{"compound": "CdFeTe₂", "space_group": "#115", "system": "biaxially strained by +3% in the (001) plane", "method": "PBE", "remark": "doubtful", "DOS near E_F (about ±0.4 eV) [states/eV per atom]": 0.695}
{"compound": "InScO3", "space_group": "R32", "method": "WC", "remark": "doubtful", "harmonic average of the effective mass of holes over crystal directions [m_e]": 1.462}
{"compound": "Zr2InN2", "space_group": "I4/mmm", "system": "at 2 GPa", "method": "r2SCAN", "lowest optical phonon frequency at Γ (imaginary shown as negative) [cm-1]": 98.93}
{"compound": "GaAlBi₂", "space_group": "#115", "method": "B3LYP", "calculated minimum direct energy gap [eV]": 0.483}